First-principles data

r2SCAN+rVV10 gives MoBr2F (Pmmn) a magnetic moment per atom of 0.00 μB per atom.
r2SCAN meta-GGA gives NaLiZnO2 (P3m1) a magnetic moment per atom of 0.00 μB per atom.